| compound | symmetry | system | method | remark | result | measured |
|---|---|---|---|---|---|---|
| Gd4 Si3 | I-43d, cubic | - | DFT-r2SCAN | - | formation enthalpy -0.7 eV atom⁻¹ | - |
| F2 O4 Pb2 S1 | C2/c, monoclinic | - | r²SCAN+rVV10 | - | formation enthalpy -2.0 eV atom⁻¹ | - |
| Zr2GeAs3 | P-4m2 | - | DFT-r2SCAN | - | shear modulus μ 51 GPa; Young's modulus of elasticity 132 GPa | - |
| K4 O6 Os1 | R-3c, rhombohedral | - | DFT-HSE06 | - | calculated Eg^dir 2.81 eV | - |
| Gd1 In1 Mg1 | P-62m, hexagonal | - | DFT-r2SCAN | - | crystallographic density Dx 6.33 g/cm³; ΔE vs. competing phases -57 meV/atom; cohesive energy (E_coh) 3.20 eV atom⁻¹; electronic DOS g(EF) 0.14 per eV per atom | - |
| ordered MgSn0.5Si0.5N2 | Pmn21, orthorhombic | donors: 10, acceptors: 10, bias: 0.3 | r²SCAN with spin-orbit coupling | - | calculated minimum direct gap minus fundamental gap 0.00 eV; DOS effective mass of electrons in the n region 0.30 m_e | - |
| CaNi2Ge2 | I4/mmm | - | DFT-r2SCAN | - | V/N 16 Å³ per atom | - |
| CuPt-ordered Ga0.5Al0.5As | - | - | DFT-r2SCAN | - | max. principal κL (300 K, BTE, r2SCAN) 46.24 W/(m K); κL(isotopically pure)/κL(natural) − 1 (r2SCAN, 300 K) 2.02 % | - |
| cinnabar-type HgSe | P3221, trigonal | - | Boltzmann transport at a constant relaxation time (r²SCAN's bands fitted to HSE06's, with spin-orbit coupling) | - | n-type PF_max (600 K, τ = 10 fs) 7.9 μW/(cm K²); n-type PF_max (best axis, 600 K, τ = 10 fs) 9.5 μW/(cm K²); peak thermoelectric power factor (PF) for holes at 600 K with a constant relaxation time of 10 fs 29.5 μW/(cm K²); p-type PF_max (best axis, 600 K, τ = 10 fs) 34.0 μW/(cm K²); conductivity effective mass m*c at 600 K for a hole concentration of 10²¹ cm⁻³ 1.26 m_e; Seebeck coefficient at 600 K and a hole concentration of 10²¹ cm⁻³ in the constant relaxation time approximation 111.8 μV/K | - |
| In2 O5 Ti1 | Pnma, orthorhombic | temperature: 300, grain: 20, mass of: In, mass: 45.0 | Boltzmann equation in r²SCAN, with In's mass set to 45 | - | relative coherence contribution to the lattice thermal conductivity at 300 K (BTE, r2SCAN, one element's mass changed) 18.31 %; 4-phonon to total scattering rate ratio τ_4ph⁻¹/τ_tot⁻¹ for heat-carrying modes with one element's mass rescaled (phonon BTE, r2SCAN, 300 K) 6.1 %; phonon MFP at 50% κL accumulation at 300 K from the r2SCAN BTE with the atomic mass of one element modified 36.1 nm; lattice thermal conductivity along the a axis at 300 K from the Boltzmann transport equation in r2SCAN with the atomic mass of one element changed 5.69 W/(m K); phonon thermal conductivity along the b axis at T = 300 K from r²SCAN Boltzmann transport calculations with the mass of one atomic species modified 7.18 W/(m K); c-axis lattice thermal conductivity at 300 K from the Boltzmann transport equation in r2SCAN with the atomic mass of one element altered 5.38 W/(m K) | - |
| Li1 O10 V4 | Pmn21, orthorhombic | - | r²SCAN+U | - | shear modulus μ 28 GPa; Young's modulus of elasticity 72 GPa | - |
| KAlTe2 | I4/mcm | - | derived from AMSET without the carriers' screening of phonons (r²SCAN's bands fitted to HSE06's, with spin-orbit coupling), and from the phonons' Boltzmann equation (r²SCAN+rVV10) | - | dimensionless figure of merit at 600 K, optimised over electron concentration, with the phonon thermal conductivity scaled from 300 K 0.208 | - |
| BaSrZrSnO6 | F-43m | - | DFT-HSE06 | - | calculated Eg^dir 6.11 eV; calculated band gap with SOC 6.11 eV | - |
| Lu1 Na1 O2 | R-3m, rhombohedral | - | Boltzmann equation in the hybrid HSE06 | - | κC/(κP + κC) at 300 K (phonon BTE, HSE06) 1.89 %; HSE06 Boltzmann-transport lattice thermal conductivity anisotropy (highest/lowest direction) at 300 K 2.92; lowest directional lattice thermal conductivity at 300 K from the Boltzmann transport equation with HSE06 4.36 W/(m K); HSE06-BTE average phonon linewidth normalized by frequency at 300 K 2.45 %; HSE06 lattice thermal conductivity κ_lat at 300 K, averaged over x, y and z 9.93 W/(m K) | - |
| Ca1 O13 Si3 Y4 | P63, hexagonal | temperature: 300 | Boltzmann equation in the hybrid HSE06 | - | average κL at 300 K (HSE06, BTE) 1.54 W/(m K); lowest directional lattice thermal conductivity at 300 K from the Boltzmann transport equation with HSE06 1.42 W/(m K); HSE06 Boltzmann-transport lattice thermal conductivity anisotropy (highest/lowest direction) at 300 K 1.26; HSE06-BTE average phonon linewidth normalized by frequency at 300 K 3.74 %; κC/(κP + κC) at 300 K (phonon BTE, HSE06) 47.51 % | - |
| B4 Dy1 Hf1 | P6/mmm, hexagonal | - | DFT-r2SCAN | - | λep⟨(ħω)²⟩ with the r²SCAN functional 782 meV²; logarithmically averaged phonon energy ħω_log 37.1 meV | - |
| Ir1 Nb1 | Pmma, orthorhombic | - | DFT-r2SCAN | - | crystallographic density Dx 14.92 g/cm³; ΔE vs. competing phases 8 meV/atom; cohesive energy (E_coh) 7.36 eV atom⁻¹; electronic DOS g(EF) 0.77 per eV per atom | Ir1 Nb1 (L1_0, P4/mmm): density = 15.2 g/cm³ |
| P2 Sn2 Sr1 | R-3m, rhombohedral | - | DFT-r2SCAN | without scattering by electrons | r2SCAN phonon thermal conductivity in the a direction at 300 K from Boltzmann transport theory 7.66 W/(m K); phonon thermal conductivity along b at 300 K from r²SCAN Boltzmann transport calculations 7.66 W/(m K); r2SCAN BTE lattice thermal conductivity along c at 300 K 3.71 W/(m K); average lattice thermal conductivity κL at 300 K without isotope scattering (Boltzmann transport equation, r2SCAN) 6.81 W/(m K); max. principal κL (300 K, BTE, r2SCAN) 7.66 W/(m K) | - |
| Mn7 Pt9 | I4/mmm, tetragonal | - | DFT-PBEsol | - | mean spin polarisation of the phonon-limited current 41 %; maximum spin polarization of the phonon-limited current over all directions 45 %; absolute value of the average spin polarisation of the phonon-limited current 41 %; phonon-limited electrical resistivity at 300 K in the lowest-resistivity direction 17.74 μΩ cm | - |
| Ge6 Ti1 W2(100) | C222, orthorhombic | - | DFT-r2SCAN | - | E_vac − EF 4.3 eV | - |
| Ca1 O4 Sc2 | Cmce, orthorhombic | - | DFT-HSE06 | or more | maximum effective mass of holes over all directions with the HSE06 hybrid functional 50 m_e | - |
| Ag1 Al1 Mg2 Te4 | I-42m, tetragonal | - | DFT-HSE06 | - | calculated VBM–CBM gap 2.6 eV | - |
| RbInTe2 | I4/mcm | - | AMSET without the carriers' screening of phonons (r²SCAN's bands fitted to HSE06's, with spin-orbit coupling) | - | fraction of hole scattering due to polar phonons in the pure crystal at 600 K 97 %; ratio of the maximum p-type power factor along the best axis to the worst-axis power factor at the same carrier concentration (AMSET, 600 K) 1.5; maximum p-type power factor along the best axis at 600 K from AMSET 9.9 μW/(cm K²); hole conductivity σp from AMSET (10¹⁹ holes/cm³, 600 K) 8 S/cm; hole drift mobility μ computed using AMSET at a carrier density of 10¹⁹ cm⁻³ and 600 K 5 cm² V⁻¹ s⁻¹ | - |
| SrZr(BO3)2 | R-3 | - | DFT-HSE06 | - | calculated Eg^dir 6.52 eV | - |
| Al3 C1 Ti5 | P63/mcm, hexagonal | - | DFT-PBEsol | - | formation enthalpy -0.5 eV atom⁻¹ | - |
| Be1 Se2 Zn1 | I-42d, tetragonal | - | r²SCAN+rVV10 | - | r2SCAN phonon thermal conductivity in the a direction at 300 K from Boltzmann transport theory 18.70 W/(m K); phonon thermal conductivity along b at 300 K from r²SCAN Boltzmann transport calculations 18.70 W/(m K); r2SCAN BTE lattice thermal conductivity along c at 300 K 18.14 W/(m K); phonon mean free path at 50% cumulative lattice thermal conductivity at 300 K (BTE, r2SCAN) 175.1 nm; average lattice thermal conductivity κL at 300 K without isotope scattering (Boltzmann transport equation, r2SCAN) 19.91 W/(m K); fractional four-phonon contribution to the inverse lifetime of heat-carrying phonons at 300 K from Boltzmann transport theory at the r2SCAN level 8.6 % | - |
| S4 Ta1 Tl3 | I-43m, cubic | - | DFT-r2SCAN | - | bulk modulus B 24 GPa | - |
| In2SnSe4 | C2/m | - | Boltzmann equation in r²SCAN+rVV10 | - | mean relative spectral width of the phonon modes at 300 K from Boltzmann transport theory at the r²SCAN level 10.05 % | - |
| C1 Tb2 Te1 | P63/mmc, hexagonal | - | Boltzmann equation in r²SCAN | - | coherence fraction κC/(κP + κC) at 300 K from r2SCAN BTE calculations 3.00 %; mean relative spectral width of the phonon modes at 300 K from Boltzmann transport theory at the r²SCAN level 2.40 % | - |
| O4 Pb2 Sn1 | P42/mbc, tetragonal | - | DFT-r2SCAN | - | clamped-ion permittivity ε∞ computed with the r2SCAN functional 4.91 | - |
| Cu1 In2 Sc1 | I4/mmm, tetragonal | - | r²SCAN+rVV10 | - | shear modulus μ 46 GPa; Young's modulus of elasticity 118 GPa | - |
| SrGeSe2 | P21/c | temperature: 300 | r²SCAN+rVV10 | - | max. principal κL (300 K, BTE, r2SCAN) 3.09 W/(m K); average lattice thermal conductivity κL at 300 K without isotope scattering (Boltzmann transport equation, r2SCAN) 2.20 W/(m K); fractional four-phonon contribution to the inverse lifetime of heat-carrying phonons at 300 K from Boltzmann transport theory at the r2SCAN level 8.9 %; phonon mean free path at 50% cumulative lattice thermal conductivity at 300 K (BTE, r2SCAN) 11.3 nm; r2SCAN phonon thermal conductivity in the a direction at 300 K from Boltzmann transport theory 2.24 W/(m K); phonon thermal conductivity along b at 300 K from r²SCAN Boltzmann transport calculations 1.27 W/(m K) | - |